crystal, space group, functional, result
Sc₄InGaN₆ (scandium indium gallium nitride), "C2/m, monoclinic", PBEsol, calculated lowest direct band-gap energy E_dir 1.503 eV
intermetallic Fe₃CoPdNi, "Cm, monoclinic", PBEsol, distance from nickel to the closest atom in its first coordination shell 2.463 angstrom; distance from Ni to its farthest first-shell neighbor 2.624 angstrom